Calculated properties

When Al2Si2O7 [P21/m] is calculated with AM05, the mh* (harmonic average over directions) is 1.895 m_0.
When monoclinic Ag4Cd2SiGeS8 [Pm, #6] (+2% biaxial strain in the (001) plane, other dimensions held) is calculated with r2SCAN, the mh* (harmonic average over directions) is 1.031 m_0, the elastic strain energy is 6.913 meV atom⁻¹ and the average in-plane normal stress (+ tensile, − compressive) is 2.449 GPa.
When Ga2Te5 [Cmc21] is calculated with r2SCAN+D3(BJ) (remark: doubtful), the mh* (harmonic average over directions) is 0.495 m_0.
We ran r2SCAN+D3(BJ) on trigonal elemental sulfur [P3_221, #154] (at 1.5 GPa) and found that its mh* (harmonic average over directions) is 1.275 m_0.
We ran TM on monoclinic C10H18 [P2_1/c, #14] (remark: doubtful) and found that its mh* (harmonic average over directions) is 3.086 m_0.
We ran PBEsol on monoclinic ordered In0.5Al1.5O3 [C2/m, #12] (remark: doubtful) and found that its mh* (harmonic average over directions) is 1.360 m_0.
When Ga4Al3As7 [R3] (at 2 GPa) is calculated with LAK (remark: doubtful: the result may owe much to the strain of another method's geometry), the mh* (harmonic average over directions) is 0.224 m_0.
We ran r2SCAN+D3(BJ) on triclinic C2H14F4O5SZr [P-1, #2] (remark: doubtful) and found that its mh* (harmonic average over directions) is 7.758 m_0.
We ran PBEsol on NiWO4 [P2/c] (at 4 GPa) (remark: doubtful: the gap is so narrow that the bands may be inverted) and found that its mh* (harmonic average over directions) is 1.507 m_0.
We ran r2SCAN+D3(BJ) on monoclinic SnGeS2Se2 [Cm, #8] (remark: doubtful) and found that its mh* (harmonic average over directions) is 0.582 m_0.
When orthorhombic bismuth sulphide [Pccn, #56] (+2.4% biaxial strain in the (001) plane, other dimensions held) is calculated with r2SCAN (remark: doubtful), the mh* (harmonic average over directions) is 1.020 m_0.
We ran PBEsol on monoclinic Ba2GeO2S2 [P2_1/m, #11] (remark: doubtful) and found that its mh* (harmonic average over directions) is 0.954 m_0.
When Sn6H16O4P2 [P-1] is calculated with rVV10, the mh* (harmonic average over directions) is 1.427 m_0, the arithmetic mean of the Voigt and Reuss shear moduli is 4.02 GPa, the polycrystalline Young's modulus (Hill) is 10.87 GPa and the VRH Poisson's ratio is 0.350.
When orthorhombic ordered Sn0.1Ge0.1Si0.8 [Imm2, #44] is calculated with GFN1-xTB (tight binding) (remark: doubtful: the gap is so narrow that the bands may be inverted), the mh* (harmonic average over directions) is 0.234 m_0.
We ran r2SCAN+D3(BJ) on orthorhombic C4H12Ge [Pnma, #62] and found that its mh* (harmonic average over directions) is 2.281 m_0.
When Zn2P2O7 [P21/c] is calculated with PBEsol, the mh* (harmonic average over directions) is 1.431 m_0.
When wolframite-type magnesium wolframate [P2/c, #13] (-0.75% uniaxial strain along [100]) is calculated with PBEsol (remark: doubtful), the mh* (harmonic average over directions) is 4.019 m_0.
We ran mBJ on orthorhombic CaMgSn2O6 [Pmn2_1, #31] (remark: doubtful) and found that its mh* (harmonic average over directions) is 2.646 m_0.
When tetragonal ordered AlAs0.8Sb0.2 [I-4, #82] is calculated with vdW-DF2, the mh* (harmonic average over directions) is 0.170 m_0, the arithmetic mean of the Voigt and Reuss shear moduli is 36.41 GPa, the polycrystalline Young's modulus (Hill) is 88.94 GPa, the single-crystal elastic constant C11 is 94.74 GPa and the single-crystal elastic constant C12 is 28.68 GPa.
We ran HSE06+D3 on triclinic nitrogen(IV) oxide [P-1, #2] (at 6 GPa) (remark: doubtful) and found that its mh* (harmonic average over directions) is 1.284 m_0.
When monoclinic CdZrSi2O7 [C2, #5] (-4.5% uniaxial strain along [100]) is calculated with LDA (remark: doubtful), the mh* (harmonic average over directions) is 1.883 m_0.
We ran PBEsol on trigonal In2AlN3 [P3m1, #156] (+1.5% uniaxial strain along [0001]) (remark: doubtful: the gap is so narrow that the bands may be inverted) and found that its mh* (harmonic average over directions) is 0.172 m_0.
When tetragonal bismuth(III) oxybromide (-4.5% biaxial strain in the (001) plane) is calculated with LAK (remark: doubtful), the mh* (harmonic average over directions) is 1.361 m_0.
When triclinic C6H5BrN2 [P-1, #2] is calculated with r2SCAN+D3(BJ) (remark: doubtful), the mh* (harmonic average over directions) is 4.064 m_0.